Simulation summary

At the GGA-PBE level, ScInN2 (space group C2/m) shows an orientationally averaged effective hole mass (harmonic average) of 0.705 m0.
At the PET-OMat-S (machine-learned potential) level, Ge_Sb (4-fold site) in clinocervantite (SbO2) (1 in 12) shows a substitution energy E_sub of 1.11 eV.
According to r2SCAN+rVV10, W3TaS8 (space group Cm, #8) (remark: doubtful) has a density of states within about 0.4 eV of the Fermi energy of 0.214 states/eV per atom.
At the GGA-PBEsol level, F_O (site 1 of 9) in YLa5O9 (space group Cm, #8) (1 in 18) shows a substitution energy E_sub of 0.71 eV.
According to GGA-PBE, Sb2AsPF (space group C2/m, #12) has a cell volume per atom of 24.3 A^3/atom.
According to GGA-PBEsol, AuRbO2 (100) (space group Cmcm, #63) (11.8 Å film) has a surface energy of 0.20 J/m^2.
At the GGA-PBE level, Al substituting for Zn (site 2 of 2) in MgZn3O4 (space group I-42m) (1 in 12) shows an a-axis lattice constant of 4.623 Å, a unit-cell edge length c of 9.213 Å, an average bond length at the dopant site (4 nearest neighbors) of 1.815 Å and a relative change in mean atomic volume of -0.172 %.
At the GGA-PBE level, SnPb2S2Se (11-20) (space group P3m1, #156) (8.5 Å film) shows an IP of 4.42 eV.